First-principles data

| Formula | Space group | Functional | Crystal density [g/cm^3] | ⟨d_NN⟩ [Å] | a-axis lattice constant [Å] | Unit cell dimension c [Å] | Average of the 5 shortest interatomic distances from the La site [Å] |
|---|---|---|---|---|---|---|---|
| LaSc₃N₄ | No. 187 | r2SCAN | 4.347 | 2.190 | 3.905 | 9.541 | 2.395 |